Calculated properties

Task: estimate the DFT (r2SCAN) result for the Σ3 (22-1)/(001)[1-10] asymmetric tilt grain boundary in rock-salt ZrN (remark: not checked against measurements; a lower structure may exist; the cut leaves faces that lie above the crystal's plain ones).
Answer: work of separation of the interface 2.90 J/m2

Q: What does RPBE give for the Σ51 (551)[1-10] symmetric tilt grain boundary in fcc Au (remark: not checked against measurements; a lower structure may exist; the work of separation may be too high; may not be converged)?
A: The work of separation of the interface is 0.94 J/m2.

Task: estimate the DFT-PBEsol result for the Mo/Cl/Mo sandwich with bcc (110) leads and an Cl coverage of 3.6 atoms/nm² (stacking from bottom to top, close-packed rows parallel) (remark: the same calculation in r2SCAN missed its lab check; an idealized interface).
Answer: work of separation at the weakest cut 3.64 J/m2

Task: estimate the DFT (r2SCAN) result for the Σ79 (10 7 3)[-111] symmetric tilt grain boundary in fcc Cu (remark: not checked against measurements).
Answer: work of separation of the interface 2.76 J/m2

Q: What does DFT-PBEsol give for the C11b WSi₂ (102)[010] symmetric tilt grain boundary (remark: not checked against measurements; a lower structure may exist)?
A: The work of separation of the interface is 3.24 J/m2.

Q: What does DFT (r2SCAN) give for the Σ59 [11̄0](553) STGB in FCC Al (remark: not checked against measurements)?
A: The work of separation of the interface is 1.49 J/m2.

Q: What does DFT (r2SCAN) give for the Σ99 (771)[1-10] symmetric tilt grain boundary in fcc Ag (remark: not checked against measurements; a lower structure may exist; may depend on the cell's size)?
A: The work of separation of the interface is 1.82 J/m2.

Task: estimate the RPBE result for the Σ25 (710)[001] symmetric tilt grain boundary in fcc Ir (remark: not checked against measurements).
Answer: work of separation of the interface 3.78 J/m2

Q: What does DFT (r2SCAN) give for the Si-terminated fluorite NiSi₂(111)/Cl/Si-terminated fluorite NiSi₂(111) junction with 8 Cl atoms/nm² (from bottom to top, no twist between close-packed directions, aligned leads) (remark: this method missed its lab check; an idealized interface; a small or negative work is unsure)?
A: The work of separation at the weakest cut is 0.06 J/m2.

Task: estimate the hybrid DFT (HSE06) result for the (120)-oriented twin boundary within monoclinic ZrO₂ (remark: not checked against measurements).
Answer: work of separation of the interface 1.86 J/m2

Q: What does DFT-PBEsol give for the Σ51(551)[11̄0] symmetric tilt GB in fcc Rh (remark: not checked against measurements)?
A: The work of separation of the interface is 4.25 J/m2.

Q: What does DFT-PBEsol give for the Σ5 (430)/(100)[001] asymmetric tilt grain boundary in bcc Ta (remark: not checked against measurements)?
A: The work of separation of the interface is 4.03 J/m2.

Task: estimate the DFT-PBEsol result for the Σ31 (7-32)[11-2] symmetric tilt grain boundary in diamond-cubic Si (remark: not checked against measurements; may depend on the cell's size).
Answer: work of separation of the interface 2.36 J/m2

Q: What does DFT-PBEsol give for the Σ39 (752)[-111] symmetric tilt grain boundary in CsCl-type RuAl (remark: not checked against measurements)?
A: The work of separation of the interface is 3.92 J/m2.

Task: estimate the RPBE result for the Σ51 (551)[1-10] symmetric tilt grain boundary in fluorite CoSi2 (remark: not checked against measurements; may include another fault beside the boundary; a lower structure may exist; may depend on the cell's size).
Answer: work of separation of the interface 2.22 J/m2

Task: estimate the DFT-PBEsol result for the Σ21 (541)[-111] symmetric tilt grain boundary in bcc Nb (remark: not checked against measurements; may depend on the cell's size).
Answer: work of separation of the interface 3.97 J/m2

Task: estimate the DFT (r2SCAN) result for the Σ7 (321)[-111] symmetric tilt grain boundary in diamond-cubic Ge (remark: not checked against measurements).
Answer: work of separation of the interface 1.81 J/m2

Task: estimate the RPBE result for the L12 Al₃Sc(111)/L12 Al₃Sc(111) interface with 8.1 × 10¹⁴ F atoms/cm² (stack order from bottom to top, close-packed directions parallel, twin-related electrodes) (remark: the same calculation in r2SCAN missed its lab check; an idealized interface; a lower structure may exist).
Answer: work of separation at the weakest cut 0.91 J/m2

Q: What does RPBE give for the Σ5 (210)[001] symmetric tilt grain boundary in CsCl-type RhAl (remark: not checked against measurements)?
A: The work of separation of the interface is 2.46 J/m2.

Task: estimate the DFT (r2SCAN) result for 6.9 S atoms/nm² at the interface between CsCl-type NiAl(110) and CsCl-type NiAl(110) (stacking from bottom to top, close-packed rows parallel) (remark: this method missed its lab check; an idealized interface).
Answer: work of separation at the weakest cut 1.09 J/m2

Q: What does RPBE give for the Σ3 (111) twin boundary in B20 CoSi (remark: not checked against measurements)?
A: The work of separation of the interface is 2.71 J/m2.

Q: What does RPBE give for the Σ9 (552)/(-1-12)[1-10] asymmetric tilt grain boundary in bcc W (remark: not checked against measurements; the cut leaves faces that lie above the crystal's plain ones)?
A: The work of separation of the interface is 4.52 J/m2.

Task: estimate the DFT-PBEsol result for the Σ21 (4-21)[11-2] symmetric tilt grain boundary in rock-salt TiN (remark: not checked against measurements).
Answer: work of separation of the interface 2.96 J/m2

Task: estimate the DFT (r2SCAN) result for the (21-31) twin boundary in hcp Re (remark: not checked against measurements).
Answer: work of separation of the interface 5.43 J/m2

Q: What does RPBE give for the (415̄4) twin boundary in WC-type TaN (remark: not checked against measurements; a lower structure may exist; the cut leaves faces that lie above the crystal's plain ones)?
A: The work of separation of the interface is 2.96 J/m2.

Q: What does DFT (r2SCAN) give for the Σ19 (32-50) twin boundary in WC-type WC (remark: not checked against measurements)?
A: The work of separation of the interface is 4.56 J/m2.

Q: What does hybrid DFT (HSE06) give for the Σ11 (113)[1-10] symmetric tilt grain boundary in diamond-cubic C (remark: not checked against measurements)?
A: The work of separation of the interface is 8.55 J/m2.